DFT results

Task: estimate the r2SCAN result for CrPd$_4$ (#87).
Answer: Cr 3d electron count per atom (filled states) 4.8, occupied Cr 3d band center relative to the Fermi level -1.76 eV, Pd 4d electron count per atom (filled states) 9.3 and occupied Pd 4d band center relative to the Fermi level -2.74 eV

Q: What does r2SCAN give for Zr$_2$RhPt$_3$Si$_4$ (#115)?
A: The Zr 4d electron count per atom (filled states) is 3.0, the occupied Zr 4d band center relative to the Fermi level is -2.68 eV, the Rh 4d electron count per atom (filled states) is 8.3, the occupied Rh 4d band center relative to the Fermi level is -3.72 eV, the Pt 5d electron count per atom (filled states) is 8.9 and the occupied Pt 5d band center relative to the Fermi level is -5.03 eV.

Task: estimate the r2SCAN+U+rVV10 result for NH$_4$Fe(HPO$_3$)$_2$ (#186).
Answer: P 3p electron count per atom (filled states) 1.5, phosphorus 3p band centre (filled states only, valence band top at zero) -5.38 eV, O 2p electron count per atom (filled states) 5.1 and oxygen 2p band centre (filled states only, valence band top at zero) -2.83 eV

Task: estimate the r2SCAN+rVV10 result for C4H3NO3 (P21/c).
Answer: C 2p electron count per atom (filled states) 2.3, carbon 2p band centre (filled states only, valence band top at zero) -5.79 eV, H 1s electron count per atom (filled states) 0.6, hydrogen 1s band centre (filled states only, valence band top at zero) -6.63 eV, O 2p electron count per atom (filled states) 4.6 and oxygen 2p band centre (filled states only, valence band top at zero) -3.92 eV

Q: What does r2SCAN give for SrNi$_2$Ir (#160)?
A: The Ni 3d electron count per atom (filled states) is 8.9, the occupied Ni 3d band center relative to the Fermi level is -1.97 eV, the Ir 5d electron count per atom (filled states) is 8.3 and the occupied Ir 5d band center relative to the Fermi level is -3.11 eV.

Q: What does r2SCAN give for TiCrCo (#38)?
A: The Ti 3d electron count per atom (filled states) is 2.8, the occupied Ti 3d band center relative to the Fermi level is -1.84 eV, the Cr 3d electron count per atom (filled states) is 5.3, the occupied Cr 3d band center relative to the Fermi level is -2.00 eV, the Co 3d electron count per atom (filled states) is 7.8 and the occupied Co 3d band center relative to the Fermi level is -2.46 eV.

Q: What does r2SCAN give for BaCe2ZnN4 (Cmcm)?
A: The Zn 3d electron count per atom (filled states) is 9.9, the zinc 3d band centre (filled states only, valence band top at zero) is -6.18 eV, the N 2p electron count per atom (filled states) is 4.1 and the nitrogen 2p band centre (filled states only, valence band top at zero) is -1.47 eV.

Task: estimate the r2SCAN result for AgIn$_2$S$_3$Cl (#166).
Answer: Ag 4d electron count per atom (filled states) 9.8, silver 4d band centre (filled states only, valence band top at zero) -2.71 eV, In 5s electron count per atom (filled states) 0.9, indium 5s band centre (filled states only, valence band top at zero) -5.91 eV, In 5p electron count per atom (filled states) 1.5 and S 3p electron count per atom (filled states) 4.7

Task: estimate the r2SCAN result for LiEuO2 (Pnma).
Answer: Eu 5d electron count per atom (filled states) 1.2, europium 5d band centre (filled states only, valence band top at zero) -3.00 eV, Eu 4f electron count per atom (filled states) 6.2, europium 4f band centre (filled states only, valence band top at zero) -1.18 eV, O 2p electron count per atom (filled states) 5.0 and oxygen 2p band centre (filled states only, valence band top at zero) -2.46 eV

Q: What does r2SCAN give for Rh$_5$Ir$_6$Cu (#71)?
A: The Rh 4d electron count per atom (filled states) is 8.1, the occupied Rh 4d band center relative to the Fermi level is -3.42 eV, the Ir 5d electron count per atom (filled states) is 7.9, the occupied Ir 5d band center relative to the Fermi level is -3.57 eV, the Cu 3d electron count per atom (filled states) is 9.7 and the occupied Cu 3d band center relative to the Fermi level is -2.91 eV.

Task: estimate the r2SCAN result for Rb$_2$ReF$_7$ (#15).
Answer: Rb 4p electron count per atom (filled states) 6.0, rubidium 4p band centre (filled states only, valence band top at zero) -9.70 eV, Re 5d electron count per atom (filled states) 4.0, rhenium 5d band centre (filled states only, valence band top at zero) -4.82 eV, F 2p electron count per atom (filled states) 5.6 and fluorine 2p band centre (filled states only, valence band top at zero) -4.66 eV

Task: estimate the r2SCAN+U result for Ba$_2$V$_3$F$_{10}$ (#12).
Answer: Ba 5p electron count per atom (filled states) 5.9, barium 5p band centre (filled states only, valence band top at zero) -13.42 eV, V 3d electron count per atom (filled states) 3.4, vanadium 3d band centre (filled states only, valence band top at zero) -0.93 eV, F 2p electron count per atom (filled states) 5.7 and fluorine 2p band centre (filled states only, valence band top at zero) -6.30 eV

Task: estimate the r2SCAN result for Ba3Pt3Ga (C2/m).
Answer: Ga 4p electron count per atom (filled states) 2.4 and occupied Ga 4p band center relative to the Fermi level -3.07 eV

Q: What does r2SCAN give for La$_2$CoCu$_3$ (#25)?
A: The La 5d electron count per atom (filled states) is 2.4, the occupied La 5d band center relative to the Fermi level is -2.20 eV, the La 4f electron count per atom (filled states) is 0.2, the occupied La 4f band center relative to the Fermi level is -1.79 eV, the Co 3d electron count per atom (filled states) is 7.8 and the occupied Co 3d band center relative to the Fermi level is -1.89 eV.

Task: estimate the r2SCAN+rVV10 result for K2AgIrCl6 (R-3).
Answer: K 3p electron count per atom (filled states) 6.0, potassium 3p band centre (filled states only, valence band top at zero) -12.72 eV, Ag 4d electron count per atom (filled states) 9.9, silver 4d band centre (filled states only, valence band top at zero) -2.70 eV, Ir 5d electron count per atom (filled states) 7.4 and iridium 5d band centre (filled states only, valence band top at zero) -2.09 eV

Task: estimate the r2SCAN+rVV10 result for Tl3Cd2Cl7 (Pbam).
Answer: Tl 6s electron count per atom (filled states) 2.0, thallium 6s band centre (filled states only, valence band top at zero) -3.07 eV, Tl 6p electron count per atom (filled states) 0.8, Cd 4d electron count per atom (filled states) 10, cadmium 4d band centre (filled states only, valence band top at zero) -7.63 eV and Cl 3p electron count per atom (filled states) 5.5

Task: estimate the r2SCAN result for CaMgS$_2$ (#63).
Answer: S 3p electron count per atom (filled states) 5.4 and sulfur 3p band centre (filled states only, valence band top at zero) -1.72 eV

Q: What does r2SCAN give for Au8ZnIn2 (Immm)?
A: The In 5p electron count per atom (filled states) is 2.3 and the occupied In 5p band center relative to the Fermi level is -3.82 eV.

Q: What does r2SCAN give for CsLiTiS$_3$ (#63)?
A: The Cs 5p electron count per atom (filled states) is 6.0, the cesium 5p band centre (filled states only, valence band top at zero) is -7.35 eV, the Ti 3d electron count per atom (filled states) is 2.6, the S 3p electron count per atom (filled states) is 4.9 and the sulfur 3p band centre (filled states only, valence band top at zero) is -1.81 eV.

Q: What does r2SCAN give for Ni2InSe3 (P-3m1)?
A: The Ni 3d electron count per atom (filled states) is 8.7, the occupied Ni 3d band center relative to the Fermi level is -2.49 eV, the In 5s electron count per atom (filled states) is 1.5, the occupied In 5s band center relative to the Fermi level is -4.96 eV, the In 5p electron count per atom (filled states) is 1.5 and the Se 4p electron count per atom (filled states) is 4.5.

Task: estimate the r2SCAN result for Bi6CrO12 (R-3).
Answer: O 2p electron count per atom (filled states) 4.9 and oxygen 2p band centre (filled states only, valence band top at zero) -2.86 eV

Q: What does r2SCAN give for Ti$_4$IrGa (#12)?
A: The Ti 3d electron count per atom (filled states) is 2.9, the occupied Ti 3d band center relative to the Fermi level is -1.61 eV, the Ir 5d electron count per atom (filled states) is 7.9, the occupied Ir 5d band center relative to the Fermi level is -3.65 eV, the Ga 4s electron count per atom (filled states) is 1.2 and the occupied Ga 4s band center relative to the Fermi level is -7.03 eV.

Task: estimate the r2SCAN+U result for Pr$_2$CuO$_4$ (#64).
Answer: Pr 5d electron count per atom (filled states) 1.3, praseodymium 5d band centre (filled states only, valence band top at zero) -3.04 eV, Cu 3d electron count per atom (filled states) 9.2, copper 3d band centre (filled states only, valence band top at zero) -3.53 eV, O 2p electron count per atom (filled states) 5.0 and oxygen 2p band centre (filled states only, valence band top at zero) -2.66 eV

Task: estimate the r2SCAN result for CaLaPd$_5$Ga$_2$ (#123).
Answer: La 5d electron count per atom (filled states) 2.2, occupied La 5d band center relative to the Fermi level -3.01 eV, La 4f electron count per atom (filled states) 0.2, occupied La 4f band center relative to the Fermi level -2.80 eV, Pd 4d electron count per atom (filled states) 9.3 and occupied Pd 4d band center relative to the Fermi level -3.15 eV

Task: estimate the r2SCAN result for CuInZrSe$_2$S (#63).
Answer: Se 4p electron count per atom (filled states) 4.6, selenium 4p band centre (filled states only, valence band top at zero) -3.21 eV, S 3p electron count per atom (filled states) 4.7 and sulfur 3p band centre (filled states only, valence band top at zero) -4.12 eV

Q: What does r2SCAN give for CdThV$_2$O$_8$ (#119)?
A: The V 3d electron count per atom (filled states) is 2.9, the vanadium 3d band centre (filled states only, valence band top at zero) is -2.83 eV, the O 2p electron count per atom (filled states) is 4.8 and the oxygen 2p band centre (filled states only, valence band top at zero) is -1.81 eV.

Q: What does r2SCAN give for BaCuGa (#198)?
A: The Ba 5p electron count per atom (filled states) is 6.0, the occupied Ba 5p band center relative to the Fermi level is -13.87 eV, the Cu 3d electron count per atom (filled states) is 9.7, the occupied Cu 3d band center relative to the Fermi level is -3.11 eV, the Ga 4s electron count per atom (filled states) is 1.6 and the occupied Ga 4s band center relative to the Fermi level is -6.00 eV.

Task: estimate the r2SCAN result for Sc$_2$Ir$_3$Al (#65).
Answer: Sc 3d electron count per atom (filled states) 1.9, occupied Sc 3d band center relative to the Fermi level -3.36 eV, Ir 5d electron count per atom (filled states) 8.1, occupied Ir 5d band center relative to the Fermi level -3.40 eV, Al 3p electron count per atom (filled states) 2.3 and occupied Al 3p band center relative to the Fermi level -4.45 eV

Task: estimate the r2SCAN result for Na$_2$Ti$_2$Bi$_2$O (#139).
Answer: O 2p electron count per atom (filled states) 5.0 and occupied O 2p band center relative to the Fermi level -5.97 eV

Q: What does r2SCAN+rVV10 give for C$_6$H$_{10}$N$_8$O$_{12}$Sr (#15)?
A: The C 2p electron count per atom (filled states) is 2.4, the carbon 2p band centre (filled states only, valence band top at zero) is -4.88 eV, the O 2p electron count per atom (filled states) is 4.6, the oxygen 2p band centre (filled states only, valence band top at zero) is -3.53 eV, the N 2p electron count per atom (filled states) is 2.8 and the nitrogen 2p band centre (filled states only, valence band top at zero) is -5.23 eV.

Q: What does r2SCAN give for Ag$_2$ZnGa (#123)?
A: The Ga 4p electron count per atom (filled states) is 2.6 and the occupied Ga 4p band center relative to the Fermi level is -3.82 eV.

Task: estimate the r2SCAN result for BaGa2Sb2O7 (R32).
Answer: Ba 5p electron count per atom (filled states) 5.9, barium 5p band centre (filled states only, valence band top at zero) -10.73 eV, Ga 4s electron count per atom (filled states) 0.5, gallium 4s band centre (filled states only, valence band top at zero) -5.72 eV, Ga 4p electron count per atom (filled states) 0.8 and gallium 4p band centre (filled states only, valence band top at zero) -3.43 eV